DFT results

HSE run on cubic Cs2CaCdBr6 in Fm-3m finished: E_form = -1.81 eV/atom
HSE run on tetragonal ordered Cd0.5Zn0.5SnAs2 in I-4, under 4.5 GPa pressure finished: computed energy band gap = 0.78 eV
Stillinger-Weber (force field) run on rhombohedral ordered Cd0.8Hg0.2S0.6Te0.4 in R3m finished: mean atomic volume = 28.2 A^3/atom
HSE run on tetragonal Hf5Pt3 in P-4m2 finished: computed energy band gap = 0.00 eV
PET-OMat-S (machine-learned potential) run on tetragonal Cu3MoAs2 in P-4m2 finished: isotropic shear modulus μ (Hill approximation) = 36.90 GPa, isotropic Young's modulus in the Voigt–Reuss–Hill (VRH) scheme = 100.8 GPa, second-order elastic constant C11 = 153.4 GPa, second-order elastic constant C12 = 91.74 GPa, second-order elastic constant C13 = 108.0 GPa, second-order elastic constant C33 = 236.6 GPa
LDA run on Mg2SSe in I-42d finished: computed minimum vertical band gap = 2.719 eV
GGA-PBEsol run on hexagonal Ba5Mg in P-62m finished: basal-plane ρλ = 31.47 10⁻¹⁶ Ω m², (ρλ)_c = 26.73 10⁻¹⁶ Ω m², Poisson's ratio from the Hill-averaged bulk and shear moduli = 0.286, longitudinal sound speed in the polycrystalline material = 1.979 km s⁻¹, transverse sound velocity vt of the polycrystalline aggregate = 1.083 km s⁻¹, Debye characteristic temperature from elastic data = 98.22 K
MS-B86bl run on 2H-YCuO2, uniaxial [0001] strain of +0.8% finished: E_strained − E_unstrained = 0.528 meV/atom, σ_uniaxial (tensile > 0) = 1.732 GPa